* AgFeC2O6 in R-3, -3% uniaxial strain along [0001]: PBE (remark: not the ground state) unit cell dimension a 4.872 Å, cell parameter along the c axis 16.17 Å, crystal density 4.252 g/cc, mean nearest-neighbor separation 1.489 Å, shortest Fe nearest-neighbour distance 2.048 Å, longest center-to-vertex distance in the Fe coordination polyhedron 2.048 Å